According to DFT-HSE06, Br3 Mg1 Tl1 [R-3, rhombohedral] has a theoretical energy gap of 4.07 eV.

According to DFT-r2SCAN, Li2YCo3O8 [R-3m] (remark: the magnetic order is undecided) has a magnetic moment of 0.14 Bohr magnetons per atom.

According to DFT-r2SCAN, O4 Ti1 V1 [Pnc2, orthorhombic] has an atomic volume of 9.9 Å3/atom.

According to DFT-HSE06, Br2 Cl1 Cs1 Ge1 [Cm, monoclinic] has a theoretical Eg (direct) of 1.71 eV.

According to DFT-r2SCAN, Cl1 F4 K2 La1 [P4/mmm, tetragonal] has a theoretical energy gap of 5.67 eV.

At the evGW0 from PBE level, Li1 O3 Sb1 [R-3, rhombohedral] shows a smallest direct gap from eigenvalue self-consistent GW0 of 5.60 eV.

At the DFT-r2SCAN level, B2 Li1 N2 [Immm, orthorhombic] shows a mass density of 1.94 g/cm^3, an energy relative to competing phases of 76 meV/atom and a cohesive energy per atom of 5.77 eV per atom.

At the DFT-r2SCAN level, La2VTcO6 [P21/c] shows an atomic volume of 12.5 Å3/atom.